Computed values

Formula & Symmetry & Case & Functional & Remark & a$_{iso}$(²⁷Al) [MHz] & b(²⁷Al) = (A$_{∥}$ − A$_{iso}$)/2 [MHz] \\
\hline
AlN & - & Li$_{Al}$–Si$_{Al}$, charge 0, spin 1/2, about C1 symmetry, nucleus: Al with 4 N at 1.87 to 1.91 Å, 1.89 Å from the atom with the most spin, the lower in isotropic coupling's size of 2 such & PBEsol on HSE06 geometries & the isotropic part lacks core polarization & -19.3 & 0.64 \\
alpha-Al2O3 & R-3c & C on O's site next to Zn on Al's site, charge -1, spin 1, about C1 symmetry, nucleus: Al with 5 O at 1.87 to 2.01 Å and 1 C at 1.91 Å, 1.91 Å from the atom with the most spin & HSE & the isotropic part lacks core polarization & -25.2 & 1.29 \\